Computed values

Si4GeSn3 [Pmm2] was studied in GFN1-xTB (tight binding), where its shear modulus (Hill average) equals 25.05 GPa, its Young's modulus (Hill average) equals 67.29 GPa, its Poisson's ratio (Hill average) equals 0.343, its Vickers hardness (empirical estimate) equals 3.782 GPa, its longitudinal speed of sound in a polycrystal equals 4.896 km/s and its transverse speed of sound in a polycrystal equals 2.392 km/s.
Within TASK, NaAgGe2H6 [Pm] is found to have a theoretical band gap of 2.9 eV.
Within PBEsol, RbSe$_{4}$TeTl [Cm] is found to have a formation energy of -0.4 eV/atom.
Within PBEsol, Mo$_{2}$Nb$_{2}$SSe$_{7}$ [P3m1] is found to have a density of states within about 0.4 eV of the Fermi level of 0.402 states/eV per atom.